When a C atom (in C7H7O; bonded to 2 H, O and C) of reacted benzaldehyde (turned into C7H7O (with H from the slab, on Si)) on H-terminated Si(100)-(2×1) (one H per dimer atom) (at a coverage of 0.85/nm²) is calculated with r2SCAN on r2SCAN+rVV10 geometries (remark: other products may be lower), the atoms-in-molecules (AIM) charge on C in the ground state is 0.55 e, the net Bader charge of the core-ionized carbon atom, core-hole charge included is -0.56 e and the ΔN_Bader of the adsorbate (core-hole state minus ground state, overestimates charge transfer) is 0.16. We ran RPBE//r2SCAN+rVV10 on the removal of one surface atom as Ni(g) on initially bare NiAl(110), after adsorbing 8.7 S per nm² (0.92 nm² cell) (remark: not checked against measurements; a rebuilt layer, which a real surface needn't reach; an upper bound) and found that its energy cost of removal at the easiest site found, with any ligands abstracted from the surface is 4.47 eV. We ran PBEsol ΔSCF on r2SCAN+rVV10 geometries on a surface Hf atom (bonded to 6 O, and to N of the adsorbate; 1.5 Å below the adsorbate-free surface's top heavy atom) beside the adsorbed product of the step O-Hf(NEt2)3* + H2O → O-Hf(NEt2)2(OH)* + HNEt2 (earlier: Hf(NEt2)4 binds at O-H and loses NEt2 as HNEt2) on hydroxyl-covered monoclinic HfO₂(-111) with OH densities of 2.3 nm⁻² (terminal) and 2.3 nm⁻² (bridging) (at a coverage of 0.76/nm²) (remark: its lab check passed, but had no case like this; its calibration, in a metal, may not carry over; the product may have lower forms; less sure for a transition metal in a compound) and found that its Hf 4f7/2 binding energy (referenced to the vacuum level of the adsorbate-free surface, calibrated to one measured line) is 21.05 eV. We ran HISS on O-vacancy defect in a-In-Ga-Zn-O of metal composition In:Ga:Zn = 4:2:3 (atomic) (n = 23 electron-trap sites, EF = E_CBM) (remark: a learned potential made the glass; not checked against measurements) and found that its fraction of sites with stable charge state 0 is 57 % and its fraction of sites with stable charge state +2 is 43 %. We ran r2SCAN+rVV10 on the band of the O-H stretch of OH bonded to Si (3 modes per cell) at the reacting site before the step O-H* + SiPh(OMe)3 → O-SiPh(OMe)2* + MeOH on α-cristobalite SiO2(101) with 4.9 single silanols per nm² (1.6 nm² cell) (remark: not checked against measurements) and found that its infrared band strength per cell for out-of-plane polarisation is 12 km/mol. We ran HSE06 on r2SCAN geometries on a Zn atom (neighbours O at 1.93, 1.95, 1.97 and 2.01 Å; nearest metal In at 3.11 Å; 2.96 Å from the defect) at interstitial H (charge 0; as H on metal; nearest metals In at 2.1 Å, In at 2.7 Å, In at 2.8 Å, Zn at 3.0 Å and In at 3.4 Å) in low-density amorphous structure of InGaZnO₄ at 5.53 grams per cubic centimetre (remark: a learned potential made the glass; this form is never the stable one in HSE06) and found that its s-like net spin within the atom's PAW radius is -0.002 electrons, its on-site p spin magnetisation within the PAW radius is -0.002 electrons and its local d spin magnetization in the PAW sphere is 0.002 electrons. When Al(C2H5)Br adsorbed on Al/Sc-terminated Al3Sc(111) is calculated with rev-vdW-DF2, the shortest Al-Al bond length at the adsorbate/surface interface is 2.65 Å, the d_min(Al–Sc), adsorbate Al to surface Sc is 3.01 Å, the d_min(Br–Sc), adsorbate Br to surface Sc is 2.77 Å, the internal Al-Br bond length of the adsorbate is 2.46 Å, the internal Al-C bond length of the adsorbate is 1.98 Å and the internal C-H bond length of the adsorbate is 1.10 Å. When tBuNH2 adsorbed on bare Ru(0001) (coverage 0.99 per nm², intact) is calculated with r2SCAN+rVV10, the d_min(N_ads-Ru_surf) is 2.22 Å, the maximum change in C–N bond length upon adsorption is 0.028 Å, the largest change in C-C bond length on adsorption is -0.014 Å and the maximum change in C–H bond length upon adsorption is 0.011 Å. When a surface Si atom (bonded to 2 Si and 4 Ti, and to Hf of the adsorbate; level with the adsorbate-free surface's top heavy atom) beside intact adsorbed HfCp(NMe2)3 on bare C54-TiSi2(001) (coverage 0.64 per nm²) is calculated with r2SCAN on r2SCAN+rVV10 geometries (remark: the thin slab distorts; the surface is metastable, as it has a lower form; partly dissociated, with a bond stretched by over 18%), the atoms-in-molecules (AIM) charge on Si in the ground state is -0.82 e and the net Bader charge of the core-ionized silicon atom, core-hole charge included is -1.25 e. When tetragonal Ir2 La1 Si2 in P4/nmm, No. 129 (DFT-r2SCAN optimised crystal structure) is calculated with r2SCAN, the vF (Fermi-surface average) is 4.78 ×10⁵ m/s. When the 11 O atoms (those within 4 Å of the defect) at an O vacancy (charge 0; the missing O was bonded to 2 In and 1 Ga; nearest metals In at 1.7 Å, In at 1.8 Å, Ga at 2.4 Å, In at 3.0 Å and Ga at 3.4 Å) in amorphous phase of In-Ga-Zn-O with 3:2:1 cation stoichiometry is calculated with r2SCAN (remark: not checked against measurements; a learned potential made the glass), the average initial-state O 1s core-level binding energy shift relative to the same atoms in the defect-free structure is 0.02 eV. We ran r2SCAN+rVV10//rev-vdW-DF2 on bond scission in CH₃CC* yielding CH₂CC* + H* on hexagonal MoSi₂(10-11) terminated by Si atoms (remark: the same calculation in rev-vdW-DF2 missed its lab check) and found that its activation barrier relative to the adsorbed reactant is 1.49 eV. When atomic O adsorbed on hydroxylated α-Al2O3(0001), with 5.1 terminal OH and 5.1 bridging OH per nm² (surface coverage 0.73 /nm²) is calculated with rev-vdW-DF2//r2SCAN+rVV10 (remark: not checked against measurements; a bond of the surface opens), the adsorption energy E_ads (negative = exothermic) is -2.26 eV and the energy of adsorption from half an isolated O₂ molecule is 0.82 eV. When N diffusion toward the bulk at the Mo(110) surface (1.8 N nm⁻², initial state: lowest-energy site ≤ 2.15 Å deep, final state: lowest-energy site 2.15–4.3 Å deep) is calculated with BEEF-vdW on rescaled rev-vdW-DF2 geometries, the overall barrier height excluding zero-point energy is 1.47 eV. When the substitutional-interstitial Al-B pair (Al on the Cu site) in cubic Cu in Fm-3m, No. 225 (3.17 Å pair in a 108-site cell, 3 host atoms common to both first shells, B–Cu coordination number 6) is calculated with RPBE on rescaled r2SCAN geometries (remark: not checked against measurements; the lone B has another site of nearly the same energy; may not be converged with the k-mesh), the binding energy (positive for attraction) is 0.003 eV. We ran HSE06 on substitutional Co on the Ga site in wurtzite GaN in P6₃mc, No. 186 (charge -1, spin 3/2, about C3v symmetry, nucleus: Ga with 4 N at 1.92 to 1.96 Å, 3.16 Å from the atom with the most spin, mean of 3 alike) and found that its nuclear quadrupole coupling constant (NQCC) of gallium-69 is -10.9 MHz, its nuclear quadrupole coupling asymmetry η is 0.14, its Voronoi spin population of the atom is 0.003 electrons, its spin-up minus spin-down p occupation in the atom's PAW sphere is 0.001 electrons and its d-projected spin magnetization within the atom's PAW sphere is 0.002 electrons. When octylphosphonic acid adsorbed on a-Si₃N₄ surface bearing 4.3 NH₂ groups and 4.3 NH groups per nm² (surface cell area 2.33 nm²) is calculated with transition-state theory on r2SCAN+rVV10 (remark: not checked against measurements; one patch of a glass that a learned potential made; the slab has a lower form), the Arrhenius Ea for molecular desorption at 250 °C is 1.88 eV, the log10 A (s⁻¹), molecular desorption, 250 °C is 22.0, the log10 of the rate constant for non-dissociative desorption in s⁻¹ at 150 °C is -0.4, the log10 of the rate constant for non-dissociative desorption in s⁻¹ at 250 °C is 3.9, the log10 of the rate constant for non-dissociative desorption in s⁻¹ at 350 °C is 6.8 and the log10 of the rate constant for non-dissociative desorption in s⁻¹ at 450 °C is 8.9. When an antiparallel HfSe₂ homobilayer with an interlayer registry midway between AbC AcB and AbC BaC (P⊥ = 1 GPa, sites bottom → top, anions uppercase) is calculated with rev-vdW-DF2 (remark: not checked against measurements; sensitive to the choice of valence shells), the relative stacking energy (enthalpy) with AbC AcB set to zero is 19.24 meV per unit cell and the van der Waals gap (distance between facing atomic planes) is 3.062 Å. When monoclinic Ba1 Rh2 Si2 in P2₁/c, No. 14 (structure optimized with r2SCAN, axes chosen so that a > c > b) is calculated with r2SCAN with spin–orbit coupling, the vF (Fermi-surface average) is 3.69 ×10⁵ m/s. We ran CCSD(T)//ωB97X-D3(BJ) on the ionizing collision of an electron with a free SiBrI₃ molecule producing SiBrI₂ + I⁺ + 2e (remark: not checked against measurements) and found that its thermodynamic threshold energy at 0 K is 13.05 eV. When O interstitial in amorphous In-Ga-Zn-O (In:Ga:Zn = 1:1:2) (at a site where it rests at charge 0 as a peroxide ion, with O bonded to Ga at 1.97 Å, Ga at 2.05 Å, and O bonded to Ga at 1.92 Å, Zn at 1.95 Å, Fermi level at the conduction band minimum, against ½O2) is calculated with HSE06 (remark: a learned potential made the glass; not checked against measurements, and a related check on crystals missed; one site in one model), the ΔEf (charge 0) is 0.79 eV. When the reaction CCCHO* → CCCO* + H* on Rh(211) is calculated with r2SCAN+rVV10//rev-vdW-DF2 (remark: the same calculation in rev-vdW-DF2 missed its lab check; the slab's lower magnetic state isn't used), the activation barrier relative to the adsorbed reactant is 0.47 eV. When one H2O molecule in a-SiBCN containing 8 at.% H (Si₂₈B₂₄N₅₄C₈H₁₀ cell) (lowest-energy solute site in one amorphous cell, centred 2.28 Å from the nearest atom of the solute-free host, minimum solute–host separation r(O–Si) = 2.20 Å) is calculated with r2SCAN+rVV10 (remark: not checked against measurements; the glass is a bond-switching model; for the intact gas, which may also react with the glass), the solution energy E_sol (gas-phase reference, negative = bound) is -0.93 eV and the ZPE correction to the solution energy is 0.10 eV.